Computed values

crystal & space group & system & functional & polaron self-trapping energy [eV] & E_c − E_t [eV] & lattice deformation energy [eV] \\
\hline
zircon-type scandium orthovanadate & #141 & self-trapped electron polaron & DFT-r2SCAN & 0.17 & 1.03 & 0.86 \\